Computed values

cubic intermetallic Ca2Rh(1 1 1) surface (Fm-3m, no. 225), 15.7 Å slab by r²SCAN => density of states within about 0.2 eV of the Fermi level 0.812 states/eV per atom
trigonal NbTi2C3 (niobium titanium carbide) (P-3m1, no. 164), (10-10) surface plane, 8.0 Å slab by r²SCAN => mean distance to the nearest neighbour 2.059 Å, distance between the film's outermost nuclei 6.845 Å, shortest distance between two atoms 1.991 Å
MgAg8In2 (C2/m) by SevenNet-0 (machine-learned potential) => formation energy -0.09 eV per atom
orthorhombic ordered Mg0.5Hg0.5Se (Pmn2_1, no. 31), neutral vacant Se site (Va_Se) (next to 3 Hg and 1 Mg), 32-atom supercell by HSE => theoretical widest gap near the Fermi level 1.829 eV, theoretical gap between filled and empty levels 1.829 eV
CaNb2Pt2 (Fmmm) by PET-OMAD-S (machine-learned potential) (remark: doubtful: it relaxed to a cell whose proportions differ from the given one's by over 8%) => bulk modulus 136 GPa
tetragonal SrTiO3 (I4/mcm, no. 140), Ti-site Na (Na_Ti), substituted fraction x = 1/8 by r²SCAN => lattice constant a 5.561 Å, lattice constant c 7.936 Å, mean distance from the doped site to its 6 nearest neighbours 2.142 Å, change in volume per atom 2.962 %
K2Pb2AsSb (P3m1), neutral Sb-on-Pb antisite (next to 3 Sb), 24-atom cell, from the pure elements by r²SCAN (remark: doubtful) => formation energy 0.47 eV
orthorhombic intermetallic TaRh2(1 0 0) surface (Cmmm, no. 65), 3.9 Å slab by GGA-PBEsol => surface energy 2.86 J/m²
tetragonal ordered In0.8Ga0.2P (I-4m2, no. 119) by GGA-PBEsol => hole mass (harmonic mean over directions) 0.132 m_e, shear modulus (Hill average) 34.97 GPa, Young's modulus (Hill average) 89.88 GPa, elastic constant C11 123.2 GPa, elastic constant C12 30.70 GPa
tetragonal CsAuC2 (cesium gold carbide) (P4/mmm, no. 123), (1 1 0) surface plane, 16.7 Å slab by PET-MAD-S 1.6 (machine-learned potential) => surface energy 0.16 J/m²
Y2TaPt9 (P4/mmm), neutral Ta-on-Pt antisite (site 4 of 4), 24-atom cell by GGA-PBEsol => density of states within about 0.4 eV of the Fermi level 0.454 states/eV per atom
orthorhombic intermetallic Zr2Co2Al(1 0 0) surface (Immm, no. 71), 4.0 Å slab by HSE12s (remark: doubtful) => density of states within about 0.2 eV of the Fermi level 0.457 states/eV per atom
monoclinic ordered Ge0.125Si0.875 (C2/m, no. 12), neutral vacant Si site (Va_Si) (site 4 of 7), 48-atom simulation cell, Ge-rich chemical potentials by r²SCAN (remark: doubtful: it includes the strain energy of another functional's geometry) => formation energy 4.06 eV
hexagonal ScTe (scandium telluride) (P6_3/mmc, no. 194), (11-20) surface plane, 10.2 Å slab by r²SCAN => density of states within about 0.4 eV of the Fermi level 0.789 states/eV per atom
MgMn2O8 (magnesium manganese oxide), Mn-site W (W_Mn) in a sheet, substituted fraction x = 1/6 by mTASK => net spin moment of the cell 1 μB
Y8AuGe5 (I-4), neutral Y vacancy (next to 3 Ge), 28-atom cell, from the pure elements by GGA-PBEsol => formation energy 3.01 eV
LaAlTaNbO8 (P2) by r²SCAN => formation energy -3.22 eV per atom
monoclinic LiScSi2O6(0 0 1) surface (C2/c, no. 15), 7.5 Å slab by r2SCAN+D3(BJ) => surface energy 1.74 J/m²
orthorhombic La2Cu4ZnSi3 (lanthanum copper zinc silicide) (C222, no. 21), Si-site Al (Al_Si) (4-fold site), substituted fraction x = 1/9 by GGA-PBEsol => substitution energy 0.35 eV
monoclinic Cs2PaF7 (cesium protactinium fluoride) (C2/c, no. 15), neutral Li interstitial (Li_i), 40-atom supercell by PBEsol0 => theoretical widest gap near the Fermi level 5.779 eV, theoretical gap between filled and empty levels 0.800 eV, net spin moment of the cell 1 μB, largest spin moment on one atom 0.483 μB
monoclinic Ba2Ta2O7 (barium tantalum oxide) (C2/m, no. 12) by GGA-PBEsol => hole mass (harmonic mean over directions) 2.429 m_e, shear modulus (Hill average) 15.56 GPa, Young's modulus (Hill average) 42.69 GPa, Poisson's ratio (Hill average) 0.372, longitudinal speed of sound in a polycrystal 3.684 km/s
Pt5Cu3 (R-3m), neutral Pt vacancy (site 2 of 3), 32-atom cell by AM05 => density of states within about 0.4 eV of the Fermi level 0.747 states/eV per atom
hexagonal intermetallic Y3Pd3Ag2(10-11) surface (P6_3/mcm, no. 193), 4.4 Å slab by GGA-PBEsol => surface energy 1.21 J/m²
HfZr2Ga2 (P4/mbm), (100) surface, 3.6 Å film by r2SCAN+SOC (remark: doubtful: it includes the strain energy of another functional's geometry) => surface energy 2.25 J/m²